Simulation summary

r2SCAN+rVV10 predicts that UI3Br (Cmcm, no. 63) has a maximum spin moment within an atomic sphere of 1.99 μB.
DFT (r2SCAN) predicts that Ru9Al3B8 (P-62m) has a small-sphere absorption in water over the 400–700 nm range of 9.8 μm²/μm³ and a small-sphere absorption in water over the 700–1350 nm range of 5.0 μm²/μm³.
r2SCAN+rVV10 gives K3Sb2 (C2/c) an unscreened plasma energy of the conduction electrons of 1.50 eV, a smallest eigenvalue of the unscreened plasma frequency tensor of 1.33 eV, a lowest bulk plasmon energy of 0.96 eV, a width Δ(ħω) of the transparency band above the plasmon of 0.51 eV, a solar absorptance of an opaque sample of 76 % and a T_lum (film thickness 10 nm) of 81 %.
DFT (r2SCAN) gives SrY4Si3O13 (P63, no. 173) an average Bader charge of Sr of 1.63 e, an average Bader charge of Y of 2.30 e, an average Bader charge of Si of 3.30 e and an average Bader charge of O of -1.60 e.
DFT (r2SCAN) predicts that MgNi3As2 (C2/m) has a Ni 3d partial density of states at the Fermi level per eV per Ni atom of 0.59, an As 4s partial density of states at the Fermi level per eV per As atom of 0.035 and an As 4p partial density of states at the Fermi level per eV per As atom of 0.34.
r2SCAN+U+rVV10 predicts that CsCa3Cu4Cl12 (R32, no. 155) has a plasma frequency ωp of 0.30 eV, a Fermi velocity vF (rms) of 0.33 ×10⁵ m/s, a ρλ of 218 ×10⁻¹⁶ Ω m², a lowest Drude plasma frequency of 0.14 eV, a ħω_p (max) of 0.35 eV and a figure of merit ρλ along the optimal transport axis of 162 ×10⁻¹⁶ Ω m².
r2SCAN+rVV10 predicts that Sr8Ge3N4 (Cc) has an electron band mass of 0.18 m_0.
DFT (r2SCAN) predicts that CeAuAl (Pnma) has a local magnetic moment on Ce of 1.00 μB.
DFT (r2SCAN) predicts that KCr5S8 (C2/m, no. 12) has an antiferromagnetic ordering temperature of 110 K, a mean-field estimate of the ordering temperature of 228 K and a Curie-Weiss temperature θCW of -16 K.
DFT (r2SCAN) predicts that Sc5Au4Ga (P4/mmm, no. 123) has an Im ε_inter at ħω = 0.5 eV of 89, an Im ε_inter at ħω = 0.75 eV of 30, an Im ε_inter at ħω = 1 eV of 17, an Im ε_inter at ħω = 1.25 eV of 14, an Im ε_inter at ħω = 1.5 eV of 13 and an Im ε_inter at ħω = 2 eV of 10.
DFT (r2SCAN) predicts that FeNi4Ir2 (C2/m, no. 12) has an absolute local spin moment on Fe including SOC of 3.09 μB, an absolute local spin moment on Ni including SOC of 0.78 μB, an absolute local spin moment on Ir including SOC of 0.55 μB and a net spin magnetisation including spin-orbit coupling of 7.00 μB per formula unit.
r2SCAN+U gives ZnFe3(P2O7)2 (P21/c, no. 14) a single-crystal elastic constant C44 of 59.0 GPa, a single-crystal elastic constant C55 of 29.1 GPa, a single-crystal elastic constant C66 of 46.9 GPa, a single-crystal elastic constant C15 of 6.1 GPa, a single-crystal elastic constant C25 of -16.8 GPa and a single-crystal elastic constant C35 of -5.5 GPa.
r2SCAN+U gives Co2GeO4 (R-3m, no. 166) a modulus of rigidity of 77.4 GPa, a Young's modulus E of 205 GPa, a Poisson coefficient of 0.33, a density ρ of 5.84 g/cm3, a bulk modulus under hydrostatic loading of 196 GPa and a universal anisotropy index A^U of 0.06. Experiment gives Co2GeO4 (Fd-3m) a bulk modulus of 192 GPa.
DFT (r2SCAN) gives LaTiSbO6 (P-31c) a Pugh ratio (K/G) of 2.55, a longitudinal speed of sound of 6.34 km s⁻¹, a S-wave velocity VS of 3.22 km s⁻¹, an average elastic wave velocity vm of 3.61 km s⁻¹, a θD of 450 K and a κph,min of 1.2 W m-1 K-1.
DFT (r2SCAN) predicts that Ce8TiS17 (C2/m, no. 12) has a mean atoms-in-molecules (AIM) basin volume for Ce of 18.4 Å3, a mean atoms-in-molecules (AIM) basin volume for Ti of 8.8 Å3 and a mean atoms-in-molecules (AIM) basin volume for S of 26.0 Å3.
DFT (r2SCAN) gives ordered ScGa1.5Al0.5 (Fmmm, no. 69) a mean atomic volume of 18 Å³ per atom.
DFT (r2SCAN) predicts that FeIr5 (P4/mmm, no. 123) has a maximum spin moment within an atomic sphere of 3.02 μB.
DFT (r2SCAN) predicts that MgP4 (P21/c, no. 14) has an electron effective mass for density of states calculations of 0.84 m_0, an effective density of states in the conduction band at 300 K of 1.9e+19 cm⁻³, a spacing of the two lowest CBs of 0.69 eV, a hole effective mass of 0.50 m_0, a hole density-of-states effective mass of 0.54 m_0 and an effective DOS Nv (T = 300 K) of 1e+19 cm⁻³.
DFT (r2SCAN) gives Cs2CaCu3F12 (R-3m, no. 166) a mean atoms-in-molecules (AIM) basin volume for Cs of 37.1 Å3, a mean atoms-in-molecules (AIM) basin volume for Ca of 11.7 Å3, a mean atoms-in-molecules (AIM) basin volume for Cu of 7.3 Å3 and a mean atoms-in-molecules (AIM) basin volume for F of 14.5 Å3.
r2SCAN + SOC gives Ag3B6O10I (Pnma) a valence-band spin-splitting energy of 0.00 meV, a spin-splitting coefficient αVB of 0.00 eV Å, a spin splitting ΔCB of 0.00 meV and a spin-splitting strength α in the conduction band of 0.00 eV Å.
r2SCAN+U+rVV10 shifted to the HSE06 gap gives TlCaTiBr6 (C2/c, no. 15) a static refractive index n(0) of 1.93, a high-frequency dielectric constant ε∞ of 3.71, an index of refraction n for 589 nm light of 2.00, an optical anisotropy Δn in the long-wavelength limit of 0.023, an optical birefringence at 589 nm of 0.030 and a direct absorption edge (α = 1 μm⁻¹) of 2.61 eV.
DFT (r2SCAN) gives Y6PtSe5 (C2/m, no. 12) a width of the energy range where the principal components of Re ε differ in sign of 0.00 eV and a mean interband ε″ (800–2500 nm) of 23.
r2SCAN+rVV10 predicts that La4Sb2AsTe (P2/m, no. 10) has a shortest La–As distance of 3.14 angstrom, a shortest La–Sb distance of 3.18 angstrom and a shortest La–Te distance of 3.24 angstrom.
DFT (r2SCAN) gives LaTaRu (P4/nmm, no. 129) a ρλ product along the least favorable axis of 10.4 ×10⁻¹⁶ Ω m².
DFT (r2SCAN) gives ScNpO4(OH)2 (P-1, no. 2) a spacing of the two lowest CBs of 0.55 eV, a hole effective mass of 2.4 m_0, a hole density-of-states effective mass of 3.9 m_0, an effective DOS Nv (T = 300 K) of 1.9e+20 cm⁻³ and an energy separation between the two highest valence bands of 0.62 eV.
r2SCAN+U gives NiSe2O5 (C2/c) a separation of the two highest valence bands in the VBM spin channel of 0.06 eV.
DFT (r2SCAN) gives Sc4Pd2CuIn (R-3m, no. 166) an average Bader charge of Sc of 1.53 e, an average Bader charge of Pd of -1.83 e, an average Bader charge of Cu of -1.39 e and an average Bader charge of In of -1.06 e.
r2SCAN+rVV10 predicts that SrCaAsCl (R3m, no. 160) has a mh (∥ ab) of 1.7 m_0 and a hole effective mass along [001] of 3.5 m_0.
r2SCAN+U+rVV10 gives Rb2CrBr4Cl2 (Cmme) a rubidium 4p occupation number per atom of 6.0, a DOS-weighted average of E − E_VBM over occupied Rb 4p states of -9.16 eV, a chromium 3d occupation number per atom of 4.6, a DOS-weighted average of E − E_VBM over occupied Cr 3d states of -2.14 eV, a bromine 4p occupation number per atom of 5.4 and a DOS-weighted average of E − E_VBM over occupied Br 4p states of -1.71 eV.
DFT (r2SCAN) predicts that HfAu2 (I4/mmm, no. 139) (remark: elastically unstable) has a single-crystal elastic constant C11 of 177 GPa, a single-crystal elastic constant C12 of 184 GPa, a single-crystal elastic constant C13 of 131 GPa, a single-crystal elastic constant C33 of 295 GPa, a single-crystal elastic constant C44 of 63.7 GPa and a single-crystal elastic constant C66 of 108 GPa.
r2SCAN+rVV10 predicts that TiBi (P4/nmm, no. 129) has an Im ε_inter at ħω = 3 eV of 17 and an Im ε_inter at ħω = 5 eV of 9.4.
DFT (r2SCAN) predicts that Ti2CoPt (P2/m, no. 10) has a Ti 3d partial density of states at the Fermi level per eV per Ti atom of 0.77, a Co 3d partial density of states at the Fermi level per eV per Co atom of 0.27 and a Pt 5d partial density of states at the Fermi level per eV per Pt atom of 0.30.